{"formula": "NH3* + I* -> NH2* + HI* on Co/Si-terminated CoSi (100)", "xc": "rev-vdW-DF2", "remark": "not checked against measurements", "reaction energy at infinite separation of the adsorbed species [eV]": 1.10}
{"formula": "a-Al2O3 slab with 7.2 surface OH per nm²", "case": "reaction [CH3O3S]* + MoCl5 → Cl* + [CH3O3S]MoCl4 at a full inhibitor layer of methanesulfonic acid (bound by MeSO3H + OH* → CH3SO3* + H2O; 3.6 per nm²), A = 1.11 nm² per cell", "xc": "rev-vdW-DF2//r²SCAN+rVV10", "remark": "not checked against measurements; one patch of a glass that a learned potential made; the slab has a lower form", "net reaction energy with reactants and products at infinite separation [eV]": 0.71}
{"formula": "reaction Ti(C2H5)Cl3* + H* → TiCl3* + C2H6* on Al-terminated γ-TiAl(110)", "xc": "optB88-vdW//rev-vdW-DF2", "remark": "this method puts whole depositions too far uphill", "reaction energy at infinite separation of the adsorbed species [eV]": 0.22}
{"formula": "bare Mo(110) surface", "case": "reaction FC6H4NH2 → C6H5FN* + H* (by N-H scission), A = 1.12 nm² per cell", "xc": "r²SCAN+rVV10", "remark": "not checked against measurements", "E(adsorbed products) − E(separated reactants), with the surface annealed [eV]": -3.88}
{"formula": "La2O3 (0001) (hexagonal, hydroxylated, 10.0 OH/nm²)", "case": "reaction OH* + MeSO3H → O3SMe* + H2O (surface group's replacement), A = 1.20 nm² per surface cell", "xc": "rev-vdW-DF2//r²SCAN+rVV10", "remark": "not checked against measurements", "reaction energy for the lowest-energy site found, between separated reactants and separated products [eV]": -1.58}
{"formula": "H-covered Si(110)", "case": "reaction H* + H* → H2(g) (recombinative desorption) at two top atoms that surface each other across a trough (Ge-H and Ge-H), 1.25 nm² cell", "xc": "RPBE//r²SCAN+rVV10", "remark": "not checked against measurements", "ΔE_rxn (separated products) [eV]": 1.42, "E_rxn, adsorbed final state, no desorption [eV]": 1.42, "desorption energy E_des (gaseous product) [eV]": -0.01}
{"formula": "CHNH(a) → HCN(a) + H(a) on the Rh(111) facet", "xc": "optB88-vdW//rev-vdW-DF2", "remark": "not checked against measurements", "reaction energy at infinite separation of the adsorbed species [eV]": 0.22}
{"formula": "reaction Co(EtCp)2* + H* → Co(EtCp)* + EtCpH* on Al/Co-terminated CoAl(110)", "case": "EtCpH: 1-ethylcyclopentadiene", "xc": "rev-vdW-DF2", "remark": "this method puts whole depositions too far uphill", "reaction energy at infinite separation of the adsorbed species [eV]": -1.12}